Simulation summary

crystal & system & theory & remark & interface distance d from the film's terminal cations to the electrode's first atomic layer [Å] & first-layer buckling of the electrode [Å] & Bader charge per unit area of the electrode half nearer the interface [e/nm²] & mean QTAIM charge of the outermost O atoms in the film [e] & furthest extent of the film's oxygen beyond its last cation layer towards the electrode [Å] \\
\hline
orthorhombic (Pca2_1) Hf$_{0.5}$Zr$_{0.5}$O$_{2}$(111) ferroelectric capacitor with Ru(0001) electrodes at zero bias & 6 cation planes thick, ordered alloy, hcp Ru strained to fit the film, abrupt single-domain model, polarization counted from cubic fluorite, with 1/4 O added for each outermost cation at its top interface, polarized toward the top interface, at the interface that the polarization points toward & r2SCAN+rVV10 & not checked against measurements & 2.90 & 0.16 & 1.27 & -1.25 & 1.37 \\
a shorted capacitor of tetragonal (P42/nmc) Hf0.5Zr0.5O2 (100) between Mo(110) electrodes & 8 cation planes thick, ordered alloy, clamped to the polar phase's lattice, pseudocubic indices, fourfold axis in the plane along the polar phase's long axis, bcc Mo strained to fit the film, abrupt single-domain model, at the wider of its two interfaces & r2SCAN+rVV10 & not checked against measurements & 2.68 & 0.28 & 1.90 & -1.26 & 1.18 \\
short-circuited Pt(001)/PbTiO$_{3}$(001)/Pt(001) capacitor with a tetragonal P4mm film & 17 cation planes thick, ending in TiO2, fcc Pt strained to fit the film, abrupt single-domain model, with Nb in place of all the outermost cations at its top interface, polarized away from the top interface, at the interface that the polarization points toward & r2SCAN+rVV10 & not checked against measurements & 2.08 & 0.00 & -2.19 & -1.19 & -0.44 \\